Simulation summary

rutile TiO2 with 6 Sn for Ti in 8 formula units, one quasi-random cell, stress-free by LDA (remark: not checked against measurements) -> energy relative to 0.25 rutile TiO2 + 0.75 rutile SnO2 82.3 meV per formula unit